DFT results

1. rhombohedral Li₂SiTeO₆ [R3]: r²SCAN+rVV10 bulk modulus B 108 GPa
2. theta-Ni2Si [P63/mmc]: DFT-r2SCAN calculated band gap 0.00 eV [measured: Ni2Si (Pnma): band gap 0 eV (metallic, no gap)]
3. orthorhombic Ti₃Fe₃AlSb₃(0 2 1) slab [Imm2], NSP calculation: DFT-r2SCAN (remark: may be polar) surface energy 1.62 J/m²
4. tetragonal TlAlS₂ [I4/mcm]: DFT-r2SCAN net magnetic moment μ 0.00 Bohr magnetons per atom
5. cubic lutetium oxyhydride [F4̄3m], neutral Lu monovacancy (V_Lu), at the Lu-rich extreme: DFT-r2SCAN E_f 8.30 eV
6. cubic Ti₃Ni₂Zn [Fd3̄m]: DFT-r2SCAN (remark: the magnetic order is undecided) largest local moment 0.17 Bohr magnetons, saturation magnetization 0.12 T, magnitude of the spin polarization at the Fermi level 57 %, magnetic energy difference ΔE = E_other − EFM (lowest-energy other order) 4 meV per magnetic atom
7. hexagonal Li₂MgO₂ [P6₃/mmc]: r²SCAN+rVV10 bulk modulus B 102 GPa
8. orthorhombic lead(II) oxide [Aem2]: G₀W₀@r²SCAN (with r²SCAN's spin-orbit coupling added) smallest direct bandgap in single-shot GW (G₀W₀) with spin–orbit effects 3.17 eV, calculated offset of the smallest direct gap above the band gap in G0W0 with SOC 0.26 eV
9. orthorhombic Ta₂BSb [Cmcm]: DFT-r2SCAN calculated band gap 0.00 eV
10. rhombohedral SrSnTe₂ [R3̄m]: r²SCAN+rVV10 shear modulus 24 GPa, Young's modulus E 60 GPa
11. cubic RePt₆Ge [Fm3̄m]: DFT-r2SCAN largest local moment 1.23 Bohr magnetons, saturation magnetization 0.00 T, magnitude of the spin polarization at the Fermi level 0.00 %, magnetic energy difference ΔE = E_other − EFM (lowest-energy other order) -5.6 meV per magnetic atom
12. Cs2GeTeSe2 [C2/m]: r²SCAN+rVV10 bulk modulus B 15 GPa